Computed values

According to r2SCAN meta-GGA, C on O's site next to interstitial Li in alpha-quartz SiO2 in P3221 (charge -1, C1 symmetry, atom: the defect's C, with 3 Si as neighbours) has an Einstein wavenumber ν̃_E in the stiffest direction with the remaining atoms held fixed of 1017 cm^-1, a second-highest vibrational wavenumber from the single-atom partial Hessian (all other atoms frozen) of 946 cm^-1 and a lowest principal Einstein frequency of the atom with the rest of the lattice held fixed of 406 cm^-1.
At the r2SCAN meta-GGA level, C on Si's site next to P on Si's site in 4H-SiC in P63mc (4H polytype, charge +1, C1 symmetry, atom: the defect's C, with 4 C as neighbours) shows an Einstein wavenumber ν̃_E in the stiffest direction with the remaining atoms held fixed of 701 cm^-1, a second-highest vibrational wavenumber from the single-atom partial Hessian (all other atoms frozen) of 698 cm^-1 and a lowest principal Einstein frequency of the atom with the rest of the lattice held fixed of 658 cm^-1.
At the r2SCAN meta-GGA level, Fᵢ-Zn_Si in diamond cubic elemental silicon in Fd-3m, No. 227 (charge -1, C1 symmetry, atom: the defect's F, with 1 Si and 1 Zn as neighbours) shows an Einstein wavenumber ν̃_E in the stiffest direction with the remaining atoms held fixed of 675 cm^-1, a second-highest vibrational wavenumber from the single-atom partial Hessian (all other atoms frozen) of 133 cm^-1 and a lowest principal Einstein frequency of the atom with the rest of the lattice held fixed of 96 cm^-1.
According to r2SCAN meta-GGA, Cuᵢ-Si_Hf in monoclinic hafnium dioxide (charge +3, C1 symmetry, atom: the defect's Si, with 5 O and 1 Cu as neighbours) has an Einstein wavenumber ν̃_E in the stiffest direction with the remaining atoms held fixed of 585 cm^-1, a second-highest vibrational wavenumber from the single-atom partial Hessian (all other atoms frozen) of 553 cm^-1 and a lowest principal Einstein frequency of the atom with the rest of the lattice held fixed of 457 cm^-1.